tetragonal Mg3ZnTe4 (magnesium zinc telluride) (I-42m) by DFT-HSE06 → calculated Eg 2.9 eV
tetragonal intermetallic Li2SrBi2 (P4/nmm) by r²SCAN, from the Fermi surface → directionally averaged Drude plasma energy 4.76 eV
tetragonal Y5GaTe4 (yttrium gallium telluride) (I4/m) by r²SCAN+rVV10 → elastic shear modulus 38 GPa, Young's modulus (Y) 94 GPa
tetragonal In8Se (indium selenide) (I4/mmm) by HSE06+D3 → ΔHf 0.0 eV atom⁻¹
Sr2In2SeS4 (P-3m1) by r²SCAN+rVV10 → a-axis lattice thermal conductivity at 300 K (r2SCAN, phonon BTE) 6.31 W/(m·K), κph(300 K) parallel to b from the Peierls–Boltzmann equation at the r²SCAN level 6.31 W/(m·K), c-axis κ_lat at 300 K from first-principles Boltzmann transport (r²SCAN) 1.68 W/(m·K), Λ50 at 300 K (phonon BTE, r2SCAN) 26.0 nm, isotopically pure average lattice thermal conductivity at 300 K (r2SCAN, BTE) 4.80 W/(m·K), four-phonon contribution to the total scattering rate of heat-carrying phonons at 300 K (BTE, r2SCAN) 9.9 %
orthorhombic Y3BiO7 (yttrium bismuth oxide) (Cmcm) by DFT-r2SCAN → r2SCAN-BTE phonon thermal conductivity at 300 K, maximised over all directions 3.39 W/(m·K)
trigonal P (P-3m1) by r²SCAN+D4 → D_calc 2.39 g/cc, energy relative to competing phases 54 meV atom⁻¹; vs lab value: P (yellow (white) phosphorus, I-43m): density = 1.82 g/cm³ (293 K)
monoclinic Bi2NiTcO6 (bismuth nickel technetium oxide) (C2/c) by r²SCAN+U → elastic shear modulus 60 GPa, Young's modulus (Y) 156 GPa
cubic MgV4Se8 (magnesium vanadium selenide) (F-43m) by DFT-r2SCAN → 1/α at 30.4 nm (TDDFT) 110.2 nm, 1/α at 58.4 nm (TDDFT) 18.5 nm, TD-DFT reflectivity R at λ = 30.4 nm 0.08 %, TD-DFT reflectivity R at λ = 58.4 nm 10.4 %
monoclinic intermetallic Mg3CuGa3 (C2/m) by DFT-r2SCAN → root mean square Fermi velocity 8.43 10⁵ m/s, plasma frequency for light polarized along a 4.76 eV, b-axis plasma energy ħω_p 6.49 eV, ωp (E ∥ c) 5.38 eV
tetragonal intermetallic Pr2Pt2In (P4/mbm), (210) slab by DFT-PBEsol → E_surf 1.2 J m⁻²
orthorhombic CdCu2S2Se2Si (Pmn2_1), temperature: 600, bands: hse06, carriers: holes, doping: 19 by strained cells' stresses (r²SCAN) → longitudinal elastic modulus (AMSET input) 110 GPa
monoclinic NaO5SiTa (C2/c) by r²SCAN+rVV10 → D_calc 5.40 g/cc, energy relative to competing phases -16 meV atom⁻¹, cohesive energy Ec 6.54 eV atom⁻¹
tetragonal CdGePo4Tl2 (I-42m) by r²SCAN+rVV10 → V/N 33 Å³ per atom
monoclinic intermetallic Fe3Ir8 (C2/m), (31-2) slab by DFT-r2SCAN → work function φ 5.2 eV
orthorhombic Ca2Ga4O18Si5 (Cccm) by DFT-r2SCAN → net spin moment 0.0 μB per atom
triclinic W2Al3Ge (tungsten aluminum germanide) (P1) by DFT-r2SCAN → root mean square Fermi velocity 4.04 10⁵ m/s, plasma frequency for light polarized along a 2.31 eV, b-axis plasma energy ħω_p 2.33 eV, ωp (E ∥ c) 2.69 eV
orthorhombic BaIn2Sb4 (barium indium antimonide) (Pnma) by DFT-HSE06 → net spin moment 0.0 μB per atom
orthorhombic intermetallic MoCr3 (Cmcm) by DFT-r2SCAN → root mean square Fermi velocity 6.09 10⁵ m/s, plasma frequency for light polarized along a 3.95 eV, b-axis plasma energy ħω_p 4.00 eV, ωp (E ∥ c) 3.94 eV
CaCe(PO4)2 (I-4m2) by r²SCAN+rVV10 → bulk elastic modulus 135 GPa
tetragonal O4PtTe (P4_2/m) by DFT-HSE06 → calculated Eg 2.4 eV
orthorhombic PbTi2O6 (lead titanium oxide) (Pbcn) by DFT-HSE06 → net spin moment 0.0 μB per atom
rhombohedral CaGeSe2 (R-3m) by r²SCAN+rVV10 → D_calc 4.64 g/cc, energy relative to competing phases 110 meV atom⁻¹, cohesive energy Ec 4.10 eV atom⁻¹
pyrochlore Lu2Ti2O7 (Fd-3m) by DFT-HSE06 → electronic part of the relative permittivity (εel) 4.90, lowest optical phonon frequency at Γ -21 1/cm, highest phonon frequency at Γ with the non-analytical term correction 815 1/cm
trigonal Zr2TaC2 (zirconium tantalum carbide) (P-3m1) by anisotropic Eliashberg theory in PBEsol → superconducting critical temperature Tc (anisotropic Migdal–Eliashberg) 0.2 K
cadmoindite (CdIn2S4) by derived from AMSET without the carriers' screening of phonons (r²SCAN's bands fitted to HSE06's, with spin-orbit coupling), and from the phonons' Boltzmann equation (r²SCAN+rVV10) → peak n-type ZT at 900 K with the lattice thermal conductivity scaled from 300 K 0.197
chalcopyrite As2SiZn by a photodiode's simulation (drift-diffusion, with HSE06's gap and carriers and r²SCAN+rVV10's spectrum) (remark: for evenly absorbed light, since the calculation absorbs none) → photodiode cut-off frequency 21.73 GHz, saturation photocurrent density 3815.6 A/cm²
monoclinic MgBe2Te3 (magnesium beryllium telluride) (Cc), temperature: 300, mass of: Te, mass: 27.5 by Boltzmann equation in r²SCAN, with Te's mass set to 27.5 → κl,avg (300 K, BTE, r2SCAN, mass of one element modified) 17.36 W/(m·K), maximum directional κL at 300 K from the r2SCAN phonon Boltzmann transport equation with one element's mass modified 17.95 W/(m·K), lowest directional κL at 300 K (r2SCAN, phonon BTE, mass of one element altered) 16.74 W/(m·K), ratio of maximum to minimum directional lattice thermal conductivity at 300 K from the Boltzmann transport equation with r2SCAN and an altered atomic mass for one element 1.07, direction-averaged κL at 300 K without isotope scattering (r2SCAN phonon BTE, modified atomic mass for one element) 18.08 W/(m·K), average frequency-normalised phonon broadening at 300 K from Boltzmann transport in r2SCAN with a modified mass for one element 0.64 %
ScB3O6 (C2) by DFT-HSE06 → calculated minimum direct energy gap 6.54 eV, D_calc 2.49 g/cc, energy relative to competing phases 18 meV atom⁻¹
hexagonal Si2Ta, (11-22) slab by r²SCAN+rVV10 → E_surf 2.6 J m⁻²
tetragonal intermetallic Y3Mg2Ru (P4/mmm), spin-orbit: if heavy by DFT-r2SCAN → ρph(300 K) along the most conductive axis 27.57 μΩ·cm, ratio of the largest to the smallest principal resistivity 1.17, phonon-limited resistivity at 77 K from the Ziman formula (r2SCAN, including any spin-orbit correction) 5.09 μΩ·cm, r2SCAN phonon-limited temperature coefficient of resistivity α at 300 K with any correction for spin-orbit coupling 0.355 % per K, r2SCAN Drude scattering time τ of electrons at 300 K, including any SOC correction 16.7 fs, plasma frequency (r2SCAN, with any SOC correction) 3.18 eV
orthorhombic Ba3Pt4As4 (barium platinum arsenide) (Immm) by DFT-r2SCAN → D_calc 9.42 g/cc, energy relative to competing phases 56 meV atom⁻¹, cohesive energy Ec 4.66 eV atom⁻¹, D(EF) 0.36 per eV per atom